Simulation summary

Within DD-PBE0 on HSE06 geometries, Fe on Si's site in β-Si3N4 [P63/m] (charge -1, spin 5/2, about Cs symmetry, nucleus: Si with 4 N at 1.68 to 1.75 Å, 3.01 Å from the atom with the most spin, mean of 3 alike) (remark: the isotropic part lacks core polarization) is found to have a ²⁹Si isotropic hyperfine coupling constant of -2.36 MHz and a b(²⁹Si) (A∥ = a + 2b) of -0.53 MHz.
Within HSE06, Ru at the Ge position in ordered Ge<sub>0.25</sub>Si<sub>0.75</sub> [P-4m2] (alloy with an ordered atomic arrangement) is found to have a nearest-neighbor Ru-Si distance (charge state 0) of 2.30 Å and a ruthenium displacement from the lattice site in the 0 charge state of 0.03 Å.
The N–Mg complex (N<sub>O</sub>–Mg<sub>Si</sub>) in low quartz (SiO<sub>2</sub>) (charge -1, spin 1, about C1 symmetry, nucleus: N with 1 Si at 1.76 Å and 1 Mg at 2.12 Å, part of the defect and with the most spin) was studied in PBEsol on HSE06 geometries, where its ¹⁴N isotropic hyperfine coupling constant equals 13.0 MHz, its b(¹⁴N) in A∥ = a + 2b equals -20.1 MHz, its ¹⁴N nuclear quadrupole coupling constant equals -5.05 MHz and its spin-up minus spin-down electron count in the atom's Voronoi cell equals 1.694 electrons.
Within PBE0-D3(BJ)/SMD//B3LYP-D4 with no outer waters, the complexation reaction [In(H<sub>2</sub>O)<sub>6</sub>]³⁺ + C<sub>4</sub>H<sub>4</sub>O<sub>6</sub>²⁻ = [In(C<sub>4</sub>H<sub>4</sub>O<sub>6</sub>)(H<sub>2</sub>O)<sub>4</sub>]⁺ + 2 H<sub>2</sub>O in water (ligand, in any protonation state: L-tartrate) (remark: the same calculation in ωB97M-V/SMD missed its lab check; the method's mean absolute error on like measurements is 8.8 log units) is found to have a log10 of the stability constant at 25 °C of 15.6.
Within CCSD(T)//PBE0-D3(BJ), the gas-phase reaction As(OMe)3 → AsH(OMe)2 + HCHO (remark: not checked against measurements) is found to have a heat of reaction at 298 K (ΔH, negative if exothermic) of 125.1 kJ/mol.
Within rev-vdW-DF2//r2SCAN+rVV10, Si<sub>2</sub>H<sub>6</sub>/H:4H-SiC(0001), with each top-layer Si bonded to a single H (adsorbed without dissociation, 1.02/nm²) (remark: not checked against measurements) is found to have an adsorption energy (negative if bound) of -0.22 eV.
An S atom (bonded to C) of gaseous carbonyl sulfide (COS) (isolated molecule) was studied in HSE06 ΔSCF on r2SCAN+rVV10 geometries, where its S 2p3/2 XPS binding energy on the vacuum scale with single-line experimental calibration equals 170.67 eV and its sulfur 2p3/2 core-electron binding energy shift (ΔCEBE) from S bonded to 2 H in gaseous H<sub>2</sub>S equals 0.47 eV.
O in place of one Ti atom 2.2 Å below the TiN(100) surface (O does not stay on-site when relaxed) was studied in r2SCAN+rVV10 on rescaled rev-vdW-DF2 geometries (remark: the same calculation in rev-vdW-DF2 missed its lab check on pure metals; run without spin, though it may be magnetic; reference state: run without spin, though it may be magnetic), where its energy change on moving the impurity to this site from an equivalent site 4.2 Å below the surface equals -1.30 eV.
An ordered monolayer of the phosphonic acid C12H27O3P (R-PO(OH)2 → RPO3H* + ½ H2, R = dodecyl) on clean Cu(100) was studied in BEEF-vdW on rev-vdW-DF2 geometries (remark: not checked against measurements; a small difference, which magnifies errors), where its reaction energy per additional molecule as coverage goes from 3.94 to 4.51 nm⁻² (negative if favourable) equals -3.1 eV.
CH<sub>4</sub> adspecies on the Si termination of Mo<sub>5</sub>Si<sub>3</sub>(110) was studied in rev-vdW-DF2 (remark: this method missed its lab check on binding energies), where its ΔG of adsorption at 200 °C and a pressure of 10 Pa, harmonic adsorbate model equals 0.64 eV, its ΔG of adsorption at 300 °C and a pressure of 10 Pa, harmonic adsorbate model equals 0.79 eV and its ΔG of adsorption at 400 °C and a pressure of 10 Pa, harmonic adsorbate model equals 0.94 eV.
Within PBEsol ΔSCF on r2SCAN+rVV10 geometries, a surface O atom (bonded to H and 2 Hf, and to Sn of the adsorbate; 0.1 Å above the adsorbate-free surface's top heavy atom) beside the adsorbed product of the step O-H* + Sn(NMe2)4 → O-Sn(NMe2)3* + HNMe2 on monoclinic HfO<sub>2</sub>(001) hydroxylated to 7.6 bridged OH groups/nm² (θ = 0.95 nm⁻²) (remark: its lab check passed, but had no case like this; the product may have lower forms) is found to have an O 1s binding energy (referenced to the vacuum level of the adsorbate-free surface, calibrated to one measured line) of 537.09 eV and an O 1s BE shift from the substrate signal of 1.69 eV.
Within LAK on r2SCAN geometries, an O atom (bonded to 2 In, 1 Ga and 1 Zn; 3.24 Å from the defect) at interstitial H (charge -1; as H on metal; nearest metals Zn at 1.5 Å, Ga at 2.5 Å, Ga at 2.7 Å, In at 2.9 Å and Ga at 3.0 Å) in amorphous InGaZnO4 (cooled at 3 K/ps) (remark: such values missed their lab check; a learned potential made the glass; usually not the lowest form at this charge; includes a lasting rearrangement of the glass) is found to have a C_Q(¹⁷O) of 2.05 MHz.
Within HISS, an O vacancy near the interface of amorphous HfO2 on amorphous InGaZnO4 (6.7 Å into the amorphous InGaZnO4 from interface 2, total charge 0, reaction: the O vacancy + H2 → 2 H on its cations) (remark: one path at one site in one model; may include a change elsewhere in the stack; the products have a lower arrangement; not checked against measurements) is found to have an energy of the reaction-path end point relative to the neutral site and H<sub>2</sub> at infinite separation of 0.29 eV.
Within HSE06 ΔSCF on r2SCAN geometries, Mg at an interstitial site in diamond cubic Si [Fd-3m] (charge +2, atom: Si with 4 Si at 2.34 to 2.44 Å and 1 Mg at 2.50 Å, 2.5 Å from the defect) (remark: such values missed their lab check; one k-point can split like atoms by about 0.3 eV; the frozen core may make Si's shifts 10 to 20% too large) is found to have a Si 2p core-level shift relative to the perfect crystal of 1.02 eV.
Within transition-state theory on RPBE//r2SCAN+rVV10, the reaction H* + H* → H2(g) (recombinative desorption) at two neighbouring top atoms (Sc-H and Ga-H) on H-precovered GaN(0001) (0.75 ML H coverage, 1.05 nm² surface cell) (remark: r2SCAN+rVV10 missed its lab check on barriers) is found to have a log k (base 10, s⁻¹), 700 °C of 8.6, a log k (base 10, s⁻¹), 900 °C of 9.4 and a log k (base 10, s⁻¹), 1100 °C of 9.9.
Within r2SCAN+rVV10//rev-vdW-DF2, the PtSi(011) surface step from PtCl2(CO)2* + SiCl3* to PtCl(CO)2* + SiCl4* (terminating layer Si, crystal axes b < a < c) (remark: this method puts whole depositions too far uphill; a pose with a barely broken bond is lower; a bond is so stretched that an adsorbate may be little more than its pieces) is found to have a ΔE of reaction with adsorbates at infinite separation of 0.25 eV.